Simulation summary

lanthanum-doped wurtzite Al₀.₈₃Sc₀.₁₇N (12.5% of cation sites) (zero stress, one Al₃₄Sc₈La₆N₄₈ special quasirandom structure (SQS)) was studied in DFT-LDA (remark: the same calculation in r2SCAN+rVV10 missed its lab check), where its electronic dielectric constant in the basal plane equals 5.78 and its ε∞,∥ equals 5.96.